## reaction AlH3(N(CH3)3)* → AlH2(N(CH3)3)* + H* on Rh(111) precovered with 1.9 acac per nm², 1.57 nm² cell, acac: acetylacetonate
rev-vdW-DF2 results
remark: this method missed its lab check on clean surfaces' barriers; the clean surface's cell may differ in width; the top lies below the separated reactants or products
change in apparent activation energy relative to the clean surface, both measured from the gas phase: 0.28 eV

## reaction RuO(cymene)* → Ru(cymene)* + O* on Ru(10-15) precovered with 8.9 O per nm², 1.69 nm² cell, cymene: p-cymene
rev-vdW-DF2 results
remark: this method missed its lab check on clean surfaces' barriers; the layer has a lower arrangement that the search missed; the search may have missed a lower arrangement of the layer; the clean surface was searched harder than the layer; it binds differently on the clean surface; the clean surface's cell may differ in width
change in apparent activation energy relative to the clean surface, both measured from the gas phase: 1.23 eV

## H₂* → 2 H* on O-precovered Mo(321) (10.8 O/nm²), 1.11 nm² cell
rev-vdW-DF2 results
remark: this method missed its lab check on clean surfaces' barriers; the clean surface's value is doubtful
change in apparent activation energy relative to the clean surface, both measured from the gas phase: 0.08 eV

## N₂H₄* → NH₂NH* + H* on Ir(211) with 1.6 hfac ligands per nm² preadsorbed, 1.82 nm² cell, hfac: hexafluoroacetylacetonate
rev-vdW-DF2 results
remark: this method missed its lab check on clean surfaces' barriers; the clean surface's cell may differ in width
change in apparent activation energy relative to the clean surface, both measured from the gas phase: -0.34 eV